Simulation summary

With mBJ, we obtain for cubic perovskite thallium manganese fluoride (under uniaxial strain of +1% in the [001] direction) (remark: doubtful) a directionally averaged hole effective mass (harmonic mean) of 5.034 m₀.
With SCAN+rVV10, we obtain for CaPb₂Te₃ (space group P3̄m1) a directionally averaged hole effective mass (harmonic mean) of 0.182 m₀.
Calculations on ordered In₀.₈Al₀.₂P₀.₄Sb₀.₆ (space group Imm2) with LAK yield a directionally averaged hole effective mass (harmonic mean) of 0.133 m₀.
Calculations on CaO₆PbTe (space group P312) with TASK yield a directionally averaged hole effective mass (harmonic mean) of 4.218 m₀.
Calculations on C₄H₆ (space group C2/m) ((001) plane strained biaxially by -0.75%) with r²SCAN (remark: doubtful) yield a directionally averaged hole effective mass (harmonic mean) of 1.284 m₀.
With mTASK, we obtain for Ba₂HfO₉SrZr₂ (space group P3̄m1) (remark: doubtful) a directionally averaged hole effective mass (harmonic mean) of 1.287 m₀.
With DFT-LDA, we obtain for C₁₄H₈Se₂ (space group P2₁/c) ((100) plane strained biaxially by -1%) a directionally averaged hole effective mass (harmonic mean) of 3.925 m₀.
With r2SCAN+rVV10, we obtain for C₁₂H₃₆Cl₁₂O₆S₆Tc₃ (space group P1̄) (at 3 GPa) (remark: doubtful) a directionally averaged hole effective mass (harmonic mean) of 4.514 m₀.
With optB88-vdW, we obtain for HfO₃ (space group Cmcm) (remark: doubtful) a directionally averaged hole effective mass (harmonic mean) of 3.140 m₀.
Calculations on ordered Sn₀.₂Ge₀.₈Te (space group Cm) (under uniaxial strain of +2% in the [100] direction) with mBJ yield a directionally averaged hole effective mass (harmonic mean) of 0.076 m₀.
Calculations on CdCl₆Pb (space group R3̄) with GGA-PBEsol (remark: doubtful: two programs disagree under PBEsol) yield a directionally averaged hole effective mass (harmonic mean) of 2.305 m₀.
Calculations on Ba₅OSb₂Te (space group P4/mmm) (same cell size and shape as Ba₅Sb₂OSe) with GGA-PBEsol yield a directionally averaged hole effective mass (harmonic mean) of 0.181 m₀.
Calculations on MgAt2 (space group P-3m1) with rev-vdW-DF2 yield a directionally averaged hole effective mass (harmonic mean) of 0.451 m₀, a shear modulus (VRH average) of 9.20 GPa, a Young's modulus (Voigt–Reuss–Hill average) of 23.32 GPa, a second-order elastic constant C11 of 42.18 GPa and a second-order elastic constant C12 of 13.08 GPa.
Calculations on ordered NaAl₀.₅Ga₀.₅Te₂ (space group Pc) with r²SCAN yield a directionally averaged hole effective mass (harmonic mean) of 0.477 m₀.
With HLE16, we obtain for NiAs-type barium monoxide (space group P6₃/mmc) ((101̄0) plane strained biaxially by -1%) a directionally averaged hole effective mass (harmonic mean) of 1.165 m₀.
With GGA-PBEsol, we obtain for layered lithium chromium oxide (space group R3̄m) (under uniaxial strain of +1.6% in the [0001] direction) (remark: not the ground state; doubtful) a directionally averaged hole effective mass (harmonic mean) of 3.695 m₀.